DFT results

Calculations on Y<sub>4</sub>PSe<sub>2</sub>Te in P2/m with MACE-MPA-0 (machine-learned potential) yield a ΔE<sub>f</sub> of -1.67 eV/atom.